DFT results

[r2SCAN+rVV10] monolayer H-MoTe2 on a polar CuBiP2S6 monolayer, √3×√3 on 1×1 cells, rotated by 30°, the polar layer strained to fit (remark: not checked against measurements): biaxial strain of the CuBiP2S6 layer = -2 %, magnitude of the electrostatic potential step across a lone CuBiP2S6 layer on this lattice = 0.275 V, biaxial strain of the H-MoTe2 layer = 0.00 %